Calculated properties

## BaSrAuBi [P4/nmm]
r²SCAN results
net magnetization: 0.0 μB/atom

## Cd1 P1 Rb1 [P6<sub>3</sub>/mmc]
HSEsol results
cell volume per atom: 29 A^3/atom

## Cu2 Na1 O4 Y1 [Cmmm]
r2SCAN+rVV10 results
B<sub>0</sub>: 124 GPa

## F3 Fe1 [R3]
r2SCAN+U results
calculated lowest direct bandgap: 3.92 eV

## Ag2 Hg1 Pd3 Te2 [Pmma]
r2SCAN+rVV10 results
calculated band-gap energy: 0.0 eV

## Al1 F6 Rb3 [C2/m]
r²SCAN results
heat of formation: -3.4 eV atom⁻¹

## Ca3 Ge1 Zn5 [Ima2]
r²SCAN results
net magnetization: 0.0 μB/atom

## Be3 Cu1 [P-4m2]
GGA-PBE results
B<sub>0</sub>: 134 GPa

## EuTiO3(OH) [C2/m]
r²SCAN results
heat of formation: -2.8 eV atom⁻¹

## Br1 H1 Si2 [P3m1]
optB86b-vdW results
heat of formation: -0.2 eV atom⁻¹

## B1 Se3 Tl1 [Cc]
HSEsol results
net magnetization: 0.0 μB/atom

## Cl2 O1 Ta1 [C2/m]
r2SCAN+rVV10 results
density: 5.59 g/cc
formation energy with respect to competing phases: -10 meV atom⁻¹
E<sub>coh</sub>: 5.61 eV atom⁻¹

## L21 YAu<sub>2</sub>In
GGA-PBE results
shear modulus of elasticity: 22 GPa
E: 60 GPa

## Fe1 Mn3 Sb4 [P6<sub>3</sub>/mmc]
r²SCAN results
largest atom-resolved magnetic moment: 3.80 μ_B
saturation magnetic polarisation J<sub>s</sub>: 0.96 T
absolute value of the spin polarization at E<sub>F</sub>: 33 %
energetic preference for ferromagnetism over the lowest-lying alternative ordering: 22 meV per magnetic atom

## Cl2 Co4 Cs3 Se4 [I4/mmm]
r2SCAN+rVV10 results
cell volume per atom: 25 A^3/atom

## Al2 K1 Li1 Se4 [I-4]
HSEsol results
net magnetization: 0.0 μB/atom